Ca5(HAsO4)2(AsO4)2·4H2O (space group C2/c)
functional: r2SCAN meta-GGA
H–O nearest-neighbor distance: 0.97 angstrom
As–O nearest-neighbor distance: 1.67 angstrom
Ca–O nearest-neighbor distance: 2.30 angstrom

ZrTa3Fe8 (space group R3m)
functional: r2SCAN meta-GGA
nearest-neighbour spacing d(Fe–Fe): 2.43 angstrom
Ta–Fe nearest-neighbor distance: 2.80 angstrom
Zr–Fe nearest-neighbor distance: 2.87 angstrom

barium cerium palladium arsenide BaCePd₂As₂ (space group P3̄m1)
functional: r2SCAN meta-GGA
Pd–As nearest-neighbor distance: 2.53 angstrom
Ce–As nearest-neighbor distance: 3.16 angstrom
Ba–Pd nearest-neighbor distance: 3.45 angstrom

actinium copper gallium oxide Ac₃CuGa₂O₉ (space group P3̄m1)
functional: r2SCAN meta-GGA
Ga–O nearest-neighbor distance: 1.96 angstrom
Cu–O nearest-neighbor distance: 1.98 angstrom
Ac–O nearest-neighbor distance: 2.75 angstrom